DFT results

Ag<sub>3</sub>InI<sub>6</sub> (C2) by r2SCAN+rVV10 → net moment 0.00 μB/atom
RbMnO<sub>2</sub> (P-1) by r²SCAN → largest atomic moment 3.11 μB, magnetisation 0.00 T, lead of parallel spins over the best other order -83 meV per magnetic atom
AlIr<sub>2</sub>O<sub>6</sub> (P321) by r²SCAN → density 9.49 g/cm³, energy above competing phases 56 meV/atom, cohesive energy 5.39 eV/atom, states at Fermi level 0.44 per eV per atom
Hf<sub>3</sub>Cu<sub>4</sub>Ge<sub>2</sub> (0001) surface (P-62m) by learned potential, on a structure that it relaxed and DFT didn't → adsorption energy of CO by a learned potential, on a structure that it relaxed and DFT didn't -2.78 eV
La<sub>4</sub>Mg<sub>3</sub>Rh<sub>2</sub> (P2/m) by r²SCAN → net moment 0.00 μB/atom
Mg<sub>17</sub>AuAl<sub>11</sub> (001) surface (Cm) by r²SCAN (remark: on the first side of (001), next to Mg) → barrier to splitting adsorbed NH3 in r2SCAN 1.29 eV, barrier to splitting gaseous NH3 in r2SCAN 0.41 eV, energy of NH3's fragments side by side in r2SCAN -1.42 eV, transition-state energy for splitting NH3 in r2SCAN 0.409 eV
Sc<sub>6</sub>O<sub>5</sub> (021) surface (C2/m) by r²SCAN → work function 3.12 eV
CuTa<sub>2</sub>Te<sub>4</sub> (20-1) surface (C2/m) by r²SCAN → surface energy 0.03 J/m2